crystal, symmetry, system, functional, remark, result
anti-NiAs-type NbN, -, "(11-20)-oriented surface, 8.9 Å thick layer", optB86b-vdW, -, DOS within ~0.2 eV of E_F 0.404 states/eV per atom
hexagonal TaPbS₂, #194, "(11-20)-oriented surface, 6.6 Å thick layer", DFT (PBE), doubtful, DOS within ~0.2 eV of E_F 0.278 states/eV per atom
TaMo4, -, "(0001) film, about 14 Å thick ({111} on the underlying cubic axes), with Re for the outermost Mo", DFT-LDA, doubtful, DOS within ~0.2 eV of E_F 0.710 states/eV per atom
trigonal Cu₂AsBr, #156, "(11-20)-oriented surface, 8.9 Å thick layer", DFT (PBEsol), -, DOS within ~0.2 eV of E_F 0.517 states/eV per atom
orthorhombic NbPSe, #71, "(001)-oriented surface, 18.6 Å thick layer", DFT-LDA, -, DOS within ~0.2 eV of E_F 0.528 states/eV per atom
Fe, -, "(001)-oriented slab, approximately 13 Å thick", DFT (PBE), -, DOS within ~0.2 eV of E_F 1.162 states/eV per atom; spin polarisation of the electronic states near the Fermi level -3.57 %; maximum atom-resolved spin moment 2.896 μB
tetragonal BaSrRuO₄, #107, "(100)-oriented surface, 3.9 Å thick layer", DFT (PBEsol), -, DOS within ~0.2 eV of E_F 0.701 states/eV per atom
tetragonal HfWTe₈, #89, -, DFT (PBE), -, DOS within ~0.2 eV of E_F 0.308 states/eV per atom; shear modulus (VRH average) 20.96 GPa; E_Hill 51.92 GPa; C11 76.13 GPa; C12 14.96 GPa; C13 8.79 GPa
CoNi2Si6, Immm, "(100) surface, 5.7 Å film", DFT-LDA, -, DOS within ~0.2 eV of E_F 0.575 states/eV per atom
PdSbSe, P213, "(001) surface, 9.5 Å film", DFT (PBE), -, DOS within ~0.2 eV of E_F 0.417 states/eV per atom
monoclinic HfZrSi₂, #11, -, RPBE, -, DOS within ~0.2 eV of E_F 0.252 states/eV per atom
VC, -, "(001) film, about 8 Å thick, with Ti for the outermost V", DFT (PBEsol), -, DOS within ~0.2 eV of E_F 0.349 states/eV per atom
fluorite-type NiSi₂, -, "(111)-oriented surface, 15.7 Å thick layer", r2SCAN meta-GGA, -, DOS within ~0.2 eV of E_F 0.303 states/eV per atom
theta-Al₂Cu, #140, "(100)-oriented surface, 6.1 Å thick layer", PBEsol+D3(BJ), doubtful, DOS within ~0.2 eV of E_F 0.422 states/eV per atom
TiMo2, Fmmm, "(010) surface, 4.6 Å film", r²SCAN+rVV10, -, DOS within ~0.2 eV of E_F 1.485 states/eV per atom
cubic K, #229, "(001)-oriented surface, 7.8 Å thick layer", r2SCAN meta-GGA, "doubtful: the k-mesh, or the interpolation on it, may be too coarse", DOS within ~0.2 eV of E_F 0.910 states/eV per atom